Computed values

1. polar o-phase (Pca21) HfO2 (111) film with 5 layers of metal ions and vacuum on both sides, polar axis c, with 2 H2O taken up on each face and 1 × (H⁺ taken off on the positive face and H⁺ added on the negative face) per 45 Å² cell: one-shot HSE06 on r²SCAN+rVV10 orbitals and geometries (remark: this method missed its lab check; sensitive to the arrangement of H; the k-mesh can miss a band edge) ionisation energy (from the bulk band edge, polarization's positive face) 6.93 eV, ionisation energy (from the bulk band edge, polarization's negative face) 7.26 eV
2. vacuum-separated ZrO2 (001) slab containing 6 cation planes and constructed from the antipolar orthorhombic structure (space group Pbca), indexed on a 10.1 × 5.3 × 5.1 Å cell, at +1.5% biaxial strain, bare: one-shot HSE06 on r²SCAN+rVV10 orbitals and geometries (remark: this method missed its lab check; the k-mesh can miss a band edge) ionisation energy (from the bulk band edge, mean of both faces) 9.00 eV
3. polar o-phase (Pca21) Hf0.5Zr0.5O2 (111) film with 5 layers of metal ions and vacuum on both sides, polar axis c, Hf and Zr in alternate planes, with 5 H2O taken up on each face per 45 Å² cell: one-shot HSE06 on r²SCAN+rVV10 orbitals and geometries (remark: not checked against measurements; some molecules are loosely bound and turn easily; sensitive to the arrangement of H; the k-mesh can miss a band edge) ionisation energy (polarization's positive face) 4.79 eV, ionisation energy (polarization's negative face) 7.40 eV, electron affinity (polarization's positive face) 0.67 eV, electron affinity (polarization's negative face) 3.27 eV, computed band gap (counting any surface states) 4.13 eV